Q: What does r²SCAN give for an O atom (bonded to 1 In, 1 Ga and 1 Zn; 2.86 Å from the defect) at interstitial H (charge -1; as H on metal; nearest metals Ga at 1.6 Å, Zn at 1.8 Å, In at 2.5 Å, Zn at 2.7 Å and Ga at 3.1 Å) in amorphous In-Ga-Zn oxide (In:Ga:Zn = 4:1:1) (remark: such values missed their lab check; a learned potential made the glass; usually not the lowest form at this charge; includes a lasting rearrangement of the glass)?
A: The C_Q (e²qQ/h) of ¹⁷O is 3.95 MHz and the asymmetry parameter of the nuclear quadrupole interaction is 0.78.